Computed values

isolated Si⁰–Ge⁰ atom pair, lowest-lying state found, measured from the free-atom dissociation limit
functional: scalar-relativistic r2SCAN
remark: not checked against measurements
interatomic potential energy U(r) at r = 1.8 Å: -0.999 eV
interatomic potential energy U(r) at r = 2 Å: -2.724 eV

isolated B⁰–Ta⁰ atom pair, lowest-lying state found, measured from the free-atom dissociation limit
functional: scalar-relativistic ωB97M-V
remark: not checked against measurements
interatomic potential energy U(r) at r = 0.15 Å: 10708.9 eV
interatomic potential energy U(r) at r = 0.2 Å: 5894.4 eV
interatomic potential energy U(r) at r = 0.25 Å: 3576.6 eV
interatomic potential energy U(r) at r = 0.3 Å: 2330.0 eV
interatomic potential energy U(r) at r = 0.35 Å: 1581.0 eV
interatomic potential energy U(r) at r = 0.4 Å: 1099.3 eV

isolated Na⁰–V⁰ atom pair, lowest-lying state found, measured from the free-atom dissociation limit
functional: scalar-relativistic MP2
remark: not checked against measurements
interatomic potential energy U(r) at r = 1 Å: 57.58 eV
interatomic potential energy U(r) at r = 1.1 Å: 37.24 eV
interatomic potential energy U(r) at r = 1.2 Å: 23.94 eV
interatomic potential energy U(r) at r = 1.3 Å: 15.51 eV
interatomic potential energy U(r) at r = 1.4 Å: 10.24 eV
interatomic potential energy U(r) at r = 1.5 Å: 6.936 eV

isolated Cd⁰–Ba⁰ atom pair, lowest-lying state found, measured from the free-atom dissociation limit
functional: scalar-relativistic MP2
remark: not checked against measurements; less sure, as one determinant describes the pair poorly
interatomic potential energy U(r) at r = 0.6 Å: 2015.2 eV
interatomic potential energy U(r) at r = 3.25 Å: 0.550 eV
interatomic potential energy U(r) at r = 3.5 Å: 0.364 eV

isolated Mg⁰–Al⁰ atom pair, lowest-lying state found, measured from the free-atom dissociation limit
functional: scalar-relativistic r2SCAN
remark: not checked against measurements
interatomic potential energy U(r) at r = 0.8 Å: 100.3 eV
interatomic potential energy U(r) at r = 0.9 Å: 63.74 eV
interatomic potential energy U(r) at r = 1 Å: 42.62 eV
interatomic potential energy U(r) at r = 1.1 Å: 29.86 eV
interatomic potential energy U(r) at r = 1.2 Å: 21.70 eV
interatomic potential energy U(r) at r = 1.3 Å: 16.16 eV

isolated V⁰–Pb⁰ atom pair, lowest-lying state found, measured from the free-atom dissociation limit
functional: scalar-relativistic MP2
remark: not checked against measurements; lacks spin-orbit coupling, which matters here; less sure, as one determinant describes the pair poorly
interatomic potential energy U(r) at r = 1.6 Å: 16.79 eV

isolated He⁰–Rb⁰ atom pair, lowest-lying state found, measured from the free-atom dissociation limit
functional: scalar-relativistic Hartree-Fock
remark: not checked against measurements
interatomic potential energy U(r) at r = 1.3 Å: 10.27 eV
interatomic potential energy U(r) at r = 1.4 Å: 7.393 eV
interatomic potential energy U(r) at r = 1.5 Å: 5.290 eV
interatomic potential energy U(r) at r = 1.6 Å: 3.770 eV
interatomic potential energy U(r) at r = 1.8 Å: 1.912 eV
interatomic potential energy U(r) at r = 2 Å: 0.989 eV

free pair of neutral chlorine atoms, lowest-lying state found, measured from the free-atom dissociation limit
functional: scalar-relativistic r2SCAN
remark: not checked against measurements
interatomic potential energy U(r) at r = 0.15 Å: 10256.3 eV
interatomic potential energy U(r) at r = 0.2 Å: 5892.0 eV
interatomic potential energy U(r) at r = 0.25 Å: 3727.4 eV
interatomic potential energy U(r) at r = 0.3 Å: 2566.2 eV
interatomic potential energy U(r) at r = 0.35 Å: 1821.6 eV
interatomic potential energy U(r) at r = 0.4 Å: 1290.7 eV

isolated Be⁰–Nb⁰ atom pair, lowest-lying state found, measured from the free-atom dissociation limit
functional: scalar-relativistic LDA
remark: not checked against measurements
interatomic potential energy U(r) at r = 0.8 Å: 82.47 eV
interatomic potential energy U(r) at r = 0.9 Å: 50.42 eV
interatomic potential energy U(r) at r = 1 Å: 30.53 eV
interatomic potential energy U(r) at r = 1.1 Å: 18.47 eV
interatomic potential energy U(r) at r = 1.2 Å: 11.31 eV
interatomic potential energy U(r) at r = 1.3 Å: 7.165 eV

isolated Tl⁰–Pb⁰ atom pair, lowest-lying state found, measured from the free-atom dissociation limit
functional: scalar-relativistic r2SCAN
remark: not checked against measurements; lacks spin-orbit coupling, which matters here
interatomic potential energy U(r) at r = 2 Å: 4.950 eV
interatomic potential energy U(r) at r = 2.2 Å: 1.173 eV
interatomic potential energy U(r) at r = 2.4 Å: -0.780 eV
interatomic potential energy U(r) at r = 2.6 Å: -1.640 eV

isolated Ca⁰–Cd⁰ atom pair, lowest-lying state found, measured from the free-atom dissociation limit
functional: scalar-relativistic PBE0
remark: not checked against measurements
interatomic potential energy U(r) at r = 0.25 Å: 9941.4 eV
interatomic potential energy U(r) at r = 0.3 Å: 6602.0 eV
interatomic potential energy U(r) at r = 0.35 Å: 4444.1 eV
interatomic potential energy U(r) at r = 0.4 Å: 3116.8 eV
interatomic potential energy U(r) at r = 0.45 Å: 2258.2 eV
interatomic potential energy U(r) at r = 0.5 Å: 1679.6 eV

isolated Xe⁰–W⁰ atom pair, lowest-lying state found, measured from the free-atom dissociation limit
functional: scalar-relativistic Hartree-Fock
remark: not checked against measurements; lacks spin-orbit coupling, which matters here
interatomic potential energy U(r) at r = 2 Å: 8.828 eV
interatomic potential energy U(r) at r = 2.2 Å: 4.479 eV
interatomic potential energy U(r) at r = 2.4 Å: 2.356 eV
interatomic potential energy U(r) at r = 2.6 Å: 1.317 eV
interatomic potential energy U(r) at r = 2.8 Å: 0.791 eV
interatomic potential energy U(r) at r = 3 Å: 0.505 eV